Computed values

crystal; symmetry; case; theory; remark; result
MnFe₂B₄; No. 71; -; r2SCAN meta-GGA; -; minimum anti-site pair energy 0.50 eV
D022 TaPd₃; No. 139; -; r2SCAN meta-GGA; -; computed energy gap 0.00 eV
LiCuSe₂; No. 14; -; r2SCAN+rVV10; -; cell volume per atom 20.6 Å^3/atom
pentasulfur hexanitride (N₆S₅); No. 15; -; r2SCAN+rVV10; -; total magnetic moment per atom 0.00 μ_B/atom
ordered PbTe₀.₅Se₀.₅; No. 166; (101̄4) slab; r2SCAN+rVV10; -; γ_surf 0.36 J/m2
Ru₇B₃; No. 186; (213̄1) slab; DFT (PBEsol); -; γ_surf 3.02 J/m2
CdAl₄As₄S; No. 8; (114̄) slab; r2SCAN+rVV10; -; "semilocal ionization energy 5.68 eV; electron affinity (semilocal DFT) 3.66 eV"
SrAlSiN₃; No. 4; -; r2SCAN meta-GGA; -; heat of formation -1.47 eV atom⁻¹
La₂Au₃Ge; No. 69; (102) slab; r2SCAN meta-GGA; -; γ_surf 0.87 J/m2
Lu8Y7GaO16(O2)8; Cm; -; r2SCAN meta-GGA; -; "ρ_calc 7.33 g/cm³; E_compound − E_competing phases 51 meV/atom; cohesive energy (E_coh) 6.36 eV atom⁻¹"
palladium monoselenide (PdSe); No. 135; copper in an interstitial position; a hydrogen-like model (on r2SCAN's band mass); a hydrogen-like estimate; "donor depth below E_c 0.01 eV; deepest defect level measured from the nearest band edge 0.01 eV"
Rb₄MgBr₆; No. 167; (011̄1) slab; r2SCAN+rVV10; -; γ_surf 0.29 J/m2
Hf₃Sn₂; No. 127; (301) slab; r2SCAN meta-GGA; -; γ_surf 1.45 J/m2
Cs₃KEu₄Mo₈O₃₂; No. 22; -; HSE06 hybrid DFT; -; computed energy gap 3.12 eV
SrRhBi₂; No. 129; (201) slab; r2SCAN+rVV10; -; work function 3.79 eV
Ca₂BeP₂; No. 36; -; HSE06 hybrid DFT; -; computed energy gap 0.44 eV